Simulation summary

A Cd<sub>Cu</sub> center in RbCuO [I4/mmm] (1-in-12 replacement) was studied in HSE06 hybrid DFT, where its calculated widest gap near the Fermi level equals 1.233 eV, its calculated gap between filled and empty levels equals 0.862 eV, its net spin moment of the cell equals 1 μB and its largest spin moment on one atom equals 0.164 μB.
Within r2SCAN meta-GGA, a neutral v<sub>Cu</sub> center in CaCuBN [P4/nmm] (simulation box of 32 atoms) is found to have a density of states within about 0.4 eV of the Fermi level of 0.270 states/eV per atom.
Sc substituting for Hf in HfMoFe4 [F-43m] (1 in 4) was studied in r2SCAN meta-GGA, where its density of states within about 0.4 eV of the Fermi level equals 0.803 states/eV per atom, its spin polarisation near the Fermi level equals 36.26 % and its largest spin moment on one atom equals 2.588 μB.
A (11-20)-oriented surface of TiAuAl [P-6m2] (t<sub>film</sub> = 4.3 Å) was studied in HSE06 hybrid DFT, where its calculated band gap equals 0.00 eV.
The (11-20) surface of Sc2TeSe [P-6m2] (7.7 Å film) was studied in DFT (PBEsol), where its surface energy equals 0.88 J/m².
TiTa<sub>2</sub>Ru<sub>5</sub>Al<sub>2</sub> [P4/mmm] was studied in HISS, where its density of states within about 0.2 eV of the Fermi level equals 0.140 states/eV per atom.
A (110)-oriented surface of Rb<sub>2</sub>KCoH<sub>6</sub> [Fm-3m] (t<sub>film</sub> = 8.8 Å) was studied in HSE06 hybrid DFT, where its distance between the film's outermost nuclei equals 8.002 Å and its shortest distance between two atoms equals 1.534 Å.
A (110)-oriented surface of Ir<sub>3</sub>CuAl<sub>4</sub> [P4/mmm] (t<sub>film</sub> = 6.3 Å) was studied in r2SCAN meta-GGA, where its surface energy equals 1.95 J/m².
BaPdP [P6<sub>3</sub>/mmc] was studied in DFT (PBEsol), where its formation energy equals -0.99 eV per atom.
Within DFT-LDA, a (001)-oriented surface of Al<sub>2</sub>Ge<sub>2</sub>O<sub>7</sub> [C2/c] (t<sub>film</sub> = 4.6 Å) (remark: doubtful: it includes the strain energy of another functional's geometry) is found to have a surface energy of 1.64 J/m².
A Li<sub>Ag</sub> center in Sc<sub>4</sub>AgCu<sub>2</sub>Ga [R-3m] (1-in-4 replacement) was studied in WC (remark: doubtful: it includes the strain energy of another functional's geometry), where its substitution energy equals 0.99 eV.
Mg<sub>4</sub>Pd<sub>3</sub>In [P4/mmm] was studied in PET-OMat-S (machine-learned potential) (remark: doubtful: it relaxed to a cell whose proportions differ from the given one's by over 8%), where its formation energy equals -0.56 eV per atom.